Calculated properties

At the DFT (r2SCAN) level, the (10-2) surface plane of monoclinic IrK2Na2O4 (space group P2_1/c, No. 14) (terminated by K over Na) shows a surface energy of 0.49 J/m².
At the DFT (r2SCAN) level, the (211) surface plane of CuAl2-type NiTa2 (terminated by Ni over Ta) shows a surface energy of 2.78 J/m².
According to DFT (r2SCAN), the (101) surface plane of orthorhombic Cu2Lu (space group Imma, No. 74) (terminated by 2 Cu over Lu) has a surface energy of 1.67 J/m².
At the DFT (r2SCAN) level, the (112) surface plane of infinite-layer CaCuO2 (terminated by half a layer of O over CaCu) shows a surface energy of 1.14 J/m².
At the DFT (r2SCAN) level, the (-131) surface plane of triclinic Mn3Pr2S12Sb4 (space group P-1, No. 2) (terminated by S over PrSb) shows a surface energy of 0.32 J/m².
According to r²SCAN+rVV10, the (001) surface plane of monoclinic La6P2SSe3 (space group C2/m, No. 12) (terminated by half a layer of S over La) has a surface energy of 1.21 J/m².
According to DFT (r2SCAN), the (110) surface of Na3OCl (space group Pm-3m) (ending in half a plane of Na over NaOCl) has a surface energy of 0.52 J/m².
At the DFT (r2SCAN) level, the (001) surface plane of tetragonal Ca2GaIn9 (space group P4/mmm, No. 123) (terminated by half a layer of InGa over 2 In) shows a surface energy of 0.44 J/m².
At the DFT (r2SCAN) level, the (11-20) surface of HfRh4Al3 (space group R-3m) (ending in HfRh4Al3 over HfRh4Al3) shows a surface energy of 1.81 J/m².
According to DFT (r2SCAN), the (10-10) surface plane of hexagonal CaHgPb (space group P6_3/mmc, No. 194) (terminated by HgPb over 2 Ca) has a surface energy of 0.64 J/m².
According to DFT (r2SCAN), the (111) surface plane of cubic BaHg (space group Pm-3m, No. 221) (terminated by half a layer of Hg over Ba) has a surface energy of 0.51 J/m².
According to DFT (r2SCAN), the (001) surface plane of triclinic O3SiSr (space group P-1, No. 2) (terminated by 2 O over O) has a surface energy of 0.46 J/m².
At the DFT (r2SCAN) level, the (103) surface of Mg4In2N (space group I41/amd) (ending in Mg2In over Mg2InN) shows a surface energy of 0.99 J/m².
According to DFT (r2SCAN), the (01-12) surface of Li3Ga2 (space group R-3m) (ending in half a plane of Li over Li and Ga) has a surface energy of 0.79 J/m².
At the DFT (r2SCAN) level, the (101) surface plane of alpha-As3V5 (terminated by V over As) shows a surface energy of 1.05 J/m².
According to DFT (r2SCAN), the (100) surface of LaIrIn4 (space group Cmcm) (ending in LaIrIn4 over LaIrIn4) has a surface energy of 1.01 J/m².